First-principles data

[PBEsol on HSE06 geometries] monoclinic HfO2 (space group P2_1/c), O_i, charge +1, spin 1/2, about C1 symmetry, nucleus: Hf with 7 O at 2.04 to 2.29 Å, 3.58 Å from the atom with the most spin: spin density integrated over the atom's Voronoi cell = -0.002 electrons
[PBEsol ΔSCF on r²SCAN+rVV10 geometries] amorphous SiO2 after drying, with 1.4 free OH/nm² and exposed, strained Si centers, surface O atom (bonded to Si, and to Zr of the adsorbate; 0.6 Å below the adsorbate-free surface's top heavy atom) beside reacted Zr(NEtMe)4 (split into C9H24N3Zr (on O and Si) and C3H8N (on Si)), at a coverage of 0.69/nm² (remark: its lab check passed, but had no case like this; one small patch, and a learned potential made the glass; the surface is metastable, as it has a lower form; other products may be lower): O 1s XPS peak position on a binding-energy scale zeroed at the adsorbate-free surface's vacuum level and calibrated with one measured line = 535.96 eV, O 1s core-level shift with respect to the substrate line = -2.21 eV
[transition-state theory with Eckart tunneling on ωB97M-V//ωB97X-D3(BJ)] gas-phase protolysis WH2Cp2 + N2H4 → WH2(NH2NH)Cp + CpH (remark: this method missed its lab check on rates): log10 of the bimolecular rate constant in cm³/(molecule·s) at 100 °C (high-pressure limit) = -36.3, log10 of the bimolecular rate constant in cm³/(molecule·s) at 200 °C (high-pressure limit) = -31.7, log10 of the bimolecular rate constant in cm³/(molecule·s) at 300 °C (high-pressure limit) = -28.7, log10 of the bimolecular rate constant in cm³/(molecule·s) at 400 °C (high-pressure limit) = -26.5
[DFT-r2SCAN] amorphous InGaZnO4 generated with a cooling rate of 270 K/ps, O atom (bonded to 1 In, 1 Ga and 2 Zn; 3.70 Å from the defect) at an O vacancy holding two H (charge +2; as one H on metal and a hydroxyl; the missing O was bonded to 2 In and 2 Ga; nearest metals Ga at 1.8 Å, In at 2.0 Å, Ga at 2.4 Å, In at 2.6 Å and In at 3.7 Å) (remark: such values missed their lab check; a learned potential made the glass): nuclear quadrupole coupling constant C_Q of ¹⁷O = 2.74 MHz, asymmetry parameter of the nuclear quadrupole interaction = 0.58
[RPBE//rev-vdW-DF2] elementary step SiF3N(CH3)2* + * → SiF2N(CH3)2* + F* on TaSi2(10-12) with Si termination (remark: DFT didn't follow the whole path): saddle-point energy with respect to the gaseous reactant = 1.26 eV
[rev-vdW-DF2] surface reaction C2H4(ads) + O(ads) → CH2CH(ads) + OH(ads) on Cu(111) (remark: this method missed its lab check): reaction barrier referenced to the separately adsorbed reactants = 1.00 eV
[optB88-vdW//rev-vdW-DF2] CH3CH2CH2CH2(ads) → CH3CH2CH2CH(ads) + H(ads) on the Ir(211) surface (remark: the same calculation in rev-vdW-DF2 missed its lab check): intrinsic activation energy of the surface step, from the adsorbed reactant = 0.09 eV
[DFT-PBEsol] Er-doped layered hexagonal AlN (25% of cation sites, layers held flat), fully relaxed, single Al36Er12N48 SQS (remark: the same calculation in HSE06 missed its lab check; 4f levels left out): calculated bandgap (counting any defect levels) = 1.69 eV